Q: What does GGA-PBE give for Al2RhRu (P2/m, monoclinic)?
A: The V/N is 14 Å3/atom.

Task: estimate the MACE-MPA-0 (machine-learned potential) result for O6SnSr2Ti (P4/mmm, tetragonal).
Answer: V/N 13 Å3/atom

Task: estimate the GFN1-xTB (tight binding) result for Al2Ga3InP6 (Pm, monoclinic).
Answer: lowest q = 0 optical phonon frequency ν_opt (minus sign if imaginary) 56.41 cm-1

Task: estimate the GGA-PBEsol result for N3Nb2Ta (P-3m1, trigonal).
Answer: formation energy -1.2 eV atom⁻¹

Task: estimate the GGA-PBEsol result for CaPbTi2O6 (P4/mmm).
Answer: formation energy -2.8 eV atom⁻¹

Task: estimate the MACE-MPA-0 (machine-learned potential) result for AlC2GaTi6 (P4/mmm, tetragonal).
Answer: formation energy -0.6 eV atom⁻¹

Task: estimate the r²SCAN result for a 2D sheet of zirconium molybdate (ZrMo2O8) (+1% biaxial strain in its plane).
Answer: E_strained − E_unstrained 1.003 meV per atom and mean normal membrane stress (tension positive) 0.829 N/m

Task: estimate the GGA-PBEsol result for CdS4SeZn4 (R3m, rhombohedral) (-3.6% uniaxial strain along [11-20], other dimensions held).
Answer: average nearest-neighbor distance ⟨dNN⟩ 2.324 Å, shortest Zn–X distance (X in the first shell) 2.289 Å and d_max from Zn to its first coordination shell 2.413 Å

Task: estimate the PET-OMAD-S (machine-learned potential) result for YF3 (Pnma) (+3% biaxial strain in the (001) plane).
Answer: E_strained − E_unstrained 12.12 meV per atom and avg. in-plane stress (+ = tension) 5.452 GPa

Task: estimate the rigid-ion Morse (force field) result for BST50 (BaSrTi2O6) (Amm2, orthorhombic) (+0.5% biaxial strain in the (010) plane) (remark: doubtful).
Answer: E_strained − E_unstrained 0.678 meV per atom and avg. in-plane stress (+ = tension) 1.722 GPa

Q: What does PBE0@PBE give for Br2Cl2Nb (Cm, monoclinic) (at 6 GPa)?
A: The theoretical smallest direct gap is 2.404 eV.

Q: What does LDA give for zinc silicate phase II (remark: doubtful: it includes the strain energy of another functional's geometry)?
A: The formation energy is -2.3 eV atom⁻¹.
Experiment gives Zn2SiO4 (R-3) a formation enthalpy of -1636.7 kJ/mol, or -2.4233 eV/atom (298 K).

Q: What does GW (G0W0 from PBE) give for cubic sodium tantalate (Pm-3m, cubic)?
A: The theoretical smallest direct gap is 4.394 eV.
Experiment gives NaTaO3 (orthorhombic perovskite, Pnma) a band gap of 4.0 eV.

Q: What does GGA-PBEsol give for fluorite-type cobalt disilicide (-1% biaxial strain in the (001) plane) (remark: without LO-TO splitting)?
A: The ω_max(Γ) is 354 cm-1.

Q: What does GGA-PBE give for a 2D sheet of GeSb2SeTe3 (+1% uniaxial strain along a shortest lattice vector) (remark: doubtful)?
A: The IP is 4.9 eV.

Q: What does GLLB-SC give for GaAl3P2As2 (Pm) (+1% biaxial strain in the (001) plane)?
A: The theoretical smallest direct gap is 2.516 eV.

Q: What does GGA-PBEsol give for CoRu3 (Imm2, orthorhombic)?
A: The total magnetic moment per atom is 0.2 μB per atom.

Task: estimate the LDA result for InO4ScZn (R3m, rhombohedral) (+2.25% biaxial strain in the (11-20) plane, other dimensions held).
Answer: theoretical smallest direct gap 1.519 eV

Q: What does SCAN give for AgGeMnPt (F-43m, cubic)?
A: The total magnetic moment per atom is 1.1 μB per atom.

Q: What does GGA-PBE give for AgAl2Cu (Pmm2, orthorhombic)?
A: The density of states N(E) averaged over approximately EF ± 0.2 eV is 0.258 states/eV per atom, the mean Fermi velocity ⟨vF⟩ is 8.482 10⁵ m/s, the Voigt–Reuss–Hill shear modulus is 34.80 GPa, the Hill Young's modulus EH is 93.45 GPa, the Voigt-Reuss-Hill Poisson ratio ν_VRH is 0.343 and the polycrystalline longitudinal sound velocity is 4.888 km/s.

Task: estimate the vdW-DF2 result for Ba2O9SrTi3 (P-3m1, trigonal) (-2% uniaxial strain along [11-20]).
Answer: theoretical energy gap 1.7 eV

Task: estimate the GFN1-xTB (tight binding) result for Ge5Sn3 (P3m1, trigonal) (+1% uniaxial strain along [1-100]).
Answer: E_strained − E_unstrained 0.508 meV per atom and uniaxial stress σ (positive in tension) 0.618 GPa

Q: What does GGA-PBEsol give for RhRu5 (P-6m2, hexagonal)?
A: The mass per unit volume is 12.61 g/cm³, the average nearest-neighbor distance ⟨dNN⟩ is 2.619 Å, the lattice constant a is 2.692 Å, the unit-cell parameter c is 12.76 Å and the ⟨dNN⟩ (Rh site, 12-fold coordination) is 2.678 Å.

Q: What does GGA-PBEsol give for Al2Ga2O8Si (Cm, monoclinic) (+0.75% biaxial strain in the (001) plane)?
A: The V/N is 10 Å3/atom.